Simulation summary

With MS-B86bl, we obtain for a neutral aluminum vacancy (V$_\text{Al}$) in Ti$_{9}$InAl$_{2}$ [P4/mmm] (24-atom cell, chemical potentials of the pure elements) (remark: doubtful: it includes the strain energy of another functional's geometry) a formation energy of 3.68 eV.
With PBEsol, we obtain for neutral zirconium on the magnesium site (Zr$_\text{Mg}$) in Mg$_{4}$Zr$_{5}$ [I4/mmm] (27-atom simulation cell, Zr-rich chemical potentials) a formation energy of 0.09 eV.